Calculated properties

Al4Sc5Ca3 (space group P4/mmm)
functional: GGA-PBEsol
density: 2.63 g/cm³
states at Fermi level: 0.64 per eV per atom

BiAgPd2 (space group Fm-3m)
functional: r²SCAN
resistivity at 300 K: 23 μΩ cm